crystal  space group  system  functional  mean distance to the closest neighbouring atom [angstrom]  slab thickness d between the centres of the outermost atoms [angstrom]  shortest interatomic distance d_min [angstrom]
Sn2CGe  P3m1, trigonal  (11-20)-oriented surface, 5.9 Å film  PBE  2.200  5.079  1.465